First-principles data

LuAg2In (Fm-3m), on the lattice of ScAg2In; HSE06; theoretical band gap 0.00 eV
Pd<sub>5</sub>Hg intermetallic (Cmmm, no. 65), using the Pd<sub>5</sub>Zn cell parameters; HSE06; theoretical band gap 0.00 eV
gold tin bismuth antimonide Au<sub>3</sub>Sn<sub>6</sub>BiSb<sub>2</sub> (C2/m, no. 12), -1.5% uniaxial strain parallel to [001]; HSE06; theoretical band gap 0.00 eV
Ba<sub>2</sub>Al<sub>7</sub>Sn intermetallic (P-4m2, no. 115); OFR2; theoretical band gap 0.00 eV
YScAg<sub>2</sub> intermetallic (P4/mmm, no. 123), using the YScCu<sub>2</sub> cell parameters; HSEsol; theoretical band gap 0.00 eV
Rb2SCl6 (Fm-3m); HSE06; theoretical band gap 2.87 eV
titanium zirconium molybdenum nitride Ti<sub>2</sub>ZrMoN<sub>4</sub> (P-6m2, no. 187); rev-vdW-DF2; theoretical band gap 0.00 eV
ε-Ag<sub>3</sub>Sn (Pmmn, no. 59), under biaxial strain of +2% in the (001) plane, other dimensions fixed; SCAN+rVV10; theoretical band gap 0.00 eV [expt.: unstrained Ag3Sn (Pmmn): band gap 0 eV (a metal, no gap)]
NaBO<sub>2</sub> (Cmc2<sub>1</sub>, no. 36), +1.5% uniaxial strain parallel to [010]; DD-RSH-CAM; theoretical band gap 9.45 eV
hexagonal La<sub>2</sub>O<sub>3</sub> (P-3m1, no. 164); r2SCAN+rVV10; theoretical band gap 4.17 eV [expt.: band gap 6.0 eV (indirect, approximate)]
rubidium gold lithium selenide Rb<sub>2</sub>AuLiSe<sub>2</sub> (C2/m, no. 12); HSE06; theoretical band gap 2.74 eV
AuGa (P-6m2); WC; theoretical band gap 0.00 eV [expt.: AuGa (B31, Pnma): band gap 0 eV (a metal, no gap)]
ordered Cd<sub>0.75</sub>Zn<sub>0.25</sub>Se (R3m, no. 160), using the Cd<sub>3</sub>ZnS<sub>4</sub> cell parameters; HSE06; theoretical band gap 1.87 eV
zirconium gold antimonide ZrAu<sub>5</sub>Sb (P4/mmm, no. 123); r2SCAN+SOC; theoretical band gap 0.00 eV
HfV<sub>2</sub>SiC<sub>4</sub> (P3m1, no. 156); HSE12; theoretical band gap 0.00 eV
Ta<sub>2</sub>NbCN<sub>2</sub> (Ama2, no. 40); HSE06; theoretical band gap 0.00 eV